Computed values

r2SCAN ΔSCF on r2SCAN+rVV10 geometries predicts that a surface Ni atom (bonded to 4 Si, and to I and Hf of the adsorbate; 0.3 Å above the adsorbate-free surface's top heavy atom) beside intact adsorbed HfI4 on bare NiSi(010), in the setting Pnma, whose b is the shortest axis (coverage 0.89 per nm²) (remark: its lab check passed, but had no case like this; the thin slab distorts; the surface is metastable, as it has a lower form; partly dissociated, with a bond stretched by over 18%; its calibration, in a metal, may not carry over; at best metastable, as a reacted form is lower) has a Ni 2p3/2 binding energy (referenced to the Fermi level, calibrated to one measured line) of 853.10 eV.